silver aluminum sulfide in P3m1, point defect Bi_Ag, 1 out of 9
functional: MS1
net spin moment of the cell: 1.997 μB
largest spin moment on one atom: 0.503 μB

Mg2Sn3ZnO6 in Pm, neutral point defect V_Mg (site 1 of 2), calculated in a cell of 24 atoms
functional: r2SCAN+rVV10
remark: doubtful: the moment doesn't fit the electron count, so bands are partly filled on this k-mesh
net spin moment of the cell: 0.964 μB
largest spin moment on one atom: 0.172 μB

Mg3MoN4 in Pmn21, point defect Ga_Mg (site 1 of 2), 1 out of 12
functional: optB88-vdW
net spin moment of the cell: 1 μB
largest spin moment on one atom: 0.189 μB

Ca2MgS3 in P-3m1, point defect Li_Mg, 1 out of 4
functional: r²SCAN
remark: doubtful: the moment doesn't fit the electron count, so bands are partly filled on this k-mesh
net spin moment of the cell: 0.666 μB
largest spin moment on one atom: 0.066 μB